Simulation summary

HSE06 on r²SCAN geometries run on heavily doped β-Ga2O3 (C2/m) in which Sb occupies 2.5% of the Ga positions (N_Sb = 9.5×10²⁰ cm⁻³), periodically repeated neutral dopants, site with 6 O neighbors and point symmetry m, r2SCAN lattice constants of the pristine host, no SOC (remark: not checked against measurements) finished: calculated mean energy of the Sb s level in the gap (above the valence band edge) = 2.67 eV, calculated bottom of the Sb s level in the gap (above the valence band edge) = 2.64 eV, calculated top of the Sb s level in the gap (above the valence band edge) = 2.69 eV, filling of the Sb s level in the gap = 100 %, share on Sb of the Sb s level in the gap = 36 %